Simulation summary

Crystal; Symmetry; Case; Method; Remark; Result
Sr4Bi2O; I4/mmm; (101) surface, ending in half a plane of SrO over Sr; r²SCAN+rVV10; -; "outer atoms move out from slab middle (Sr) 0.00 Å; outer atoms move out from slab middle (O) -0.25 Å"
Sc2OCl3; C2/m, monoclinic; -; r²SCAN+rVV10; -; "calculated layer band gap 1.11 eV; calculated layer least direct gap 1.13 eV"
Mg2SnSiAs4; I-4; (001) surface, ending in half a plane of As over MgSn, from the bulk band edges; HSE; -; ionization energy 5.6 eV
β-Si3N4; -; In_{Si}; HSE; further charges may be stable; "zero phonon line (electron capture at charge 0) 5.10 eV; relaxation energy (electron capture at charge 0) 0.86 eV; mean phonon energy (electron capture at charge 0) 88 meV; lower bound on the Huang Rhys factor (electron capture at charge 0) 9.9; classical barrier to nonradiative capture (electron capture at charge 0) 5.18 eV; emission peak if radiative (electron capture at charge 0) 4.23 eV"
Ga2Na2GeO6; C2/m, monoclinic; Ga_{Ge}; r²SCAN with HSE06 band edges; further charges may be stable; "zero phonon line (electron capture at charge 0) 3.68 eV; relaxation energy (electron capture at charge 0) 1.30 eV; mean phonon energy (electron capture at charge 0) 58 meV; lower bound on the Huang Rhys factor (electron capture at charge 0) 22.5; classical barrier to nonradiative capture (electron capture at charge 0) 1.08 eV; emission peak if radiative (electron capture at charge 0) 2.38 eV"
Mo2Ba5N7(010) surface; P-1, triclinic; top layer Ba, then N, from the bulk band edges; r²SCAN; The ionisation energy lies outside the usual range, so it may be wrong; ionization energy 1.5 eV
Na4CoO4; P-1; (10-1) surface, ending in Na over NaO, from the bulk band edges; r²SCAN+U; -; electron affinity 1.8 eV
Ta2MnCa2O8(001) surface; C2/c, monoclinic; top layer a half-occupied layer of O, then 2 O, O, Ca2MnTa2, O, 2 O, 2 O and 2 O, from the bulk band edges; HSE; -; ionization energy 6.5 eV
orthorhombic CaGe2O5; -; Sb_{Ge}, Wyckoff 4e, fractional coordinates (0, 0, 0.25), defect formation energy minimized over allowed chemical potentials; r²SCAN with HSE06 band edges; further charges may be stable; "formation energy with Fermi level at valence band top (charge +1) -2.52 eV; formation energy with Fermi level at valence band top (charge -1) 6.70 eV"
ZnCdTe2; Cm, monoclinic; Li_{Zn}, Wyck. 2a, frac. coords. 0.49 0 0.49; r²SCAN+rVV10 with HSE06 band edges; -; "transition level above valence band (0/-1) 0.07 eV; transition level below conduction band (0/-1) 1.77 eV"
Y2MoO12Se3; P-1, triclinic; N_{O}, Wyckoff position 2i (0.08, 0.6, 0.38), at the chemical potential limit that most favours the defect; r²SCAN with HSE06 band edges; -; "formation energy with Fermi level at valence band top (charge +1) 2.84 eV; formation energy with Fermi level at valence band top (charge 0) 4.27 eV; formation energy with Fermi level at valence band top (charge -1) 6.21 eV"
β-InSe; P63/mmc; P on Se's site; r²SCAN+rVV10 with HSE06 band edges; -; "zero phonon line (electron capture at charge 0) 0.97 eV; relaxation energy (electron capture at charge 0) 0.26 eV; mean phonon energy (electron capture at charge 0) 17 meV; lower bound on the Huang Rhys factor (electron capture at charge 0) 15.3; classical barrier to nonradiative capture (electron capture at charge 0) 0.49 eV; emission peak if radiative (electron capture at charge 0) 0.71 eV"
4H-SiC; P63mc, hexagonal; (Ga_{Si} + Mg_{Si}) complex; HSE; shallow levels aren't counted; "highest stable charge 0 e; lowest stable charge -3 e"
Pd2YGe(010) surface; Pnma, orthorhombic; top layer YGe, then Pd; r²SCAN; -; work function 3.6 eV
NaCs2C6N9(21-30) surface; P63/m, hexagonal; top layer 0.5 N (out of NaN), then C, 2 N (out of CN2), C, a half-occupied layer of N, Cs, C (out of CN2), N, NaN0.5 (out of NaN) and N, from the bulk band edges; HSE; -; electron affinity 1.4 eV
FeSO4; Pnma; (110) surface, ending in O over O; r²SCAN+U; -; surface energy 0.6 J/m²
trigonal Ge2Sb2Te5(0001) surface; -; top layer Te, then Sb, from the bulk band edges; r²SCAN+rVV10; -; electron affinity 4.2 eV
PmPr2Cs3S6; C2/m, monoclinic; Cs_{Pr}; HSE; "further charges may be stable; 4f levels left out"; "transition level above valence band (-1/-2) 0.72 eV; transition level below conduction band (-1/-2) 2.28 eV"
monoclinic HfO2; -; (C_{O} + S_{O}) complex; PBE0; a level of C_O–S_O may be missing; "transition level above valence band (+2/+1) 3.02 eV; transition level above valence band (+1/0) 3.43 eV; transition level above valence band (0/-2) 4.22 eV"
NaKS; Pnma, orthorhombic; Sr_{K}; HSE; further charges may be stable; "transition level above valence band (+1/0) 3.54 eV; transition level below conduction band (+1/0) 0.07 eV"
AgZn3GaS5; P1; (021) surface, ending in AgZn3GaS4 over S; r²SCAN; -; "mean surface energy 0.46 J/m²; filled surface states above valence top 0.34 eV; mean tensile surface stress averaged over directions 0.1 N/m"
α-Y2Si2O7; P-1; (001) surface, ending in O over O, O and Si, from the bulk band edges; HSE; -; electron affinity 1.5 eV
NpCl2F2; P-1, triclinic; -; r²SCAN+rVV10; -; "exfoliation energy 12.3 meV/Å²; exfoliation energy 45 meV/atom; layer ionisation energy 7.59 eV; layer electron affinity 6.04 eV"
LuNaS2; R-3m, rhombohedral; N_{S}; r²SCAN with HSE06 band edges; -; "transition level above valence band (0/-1) 0.77 eV; transition level below conduction band (0/-1) 2.51 eV"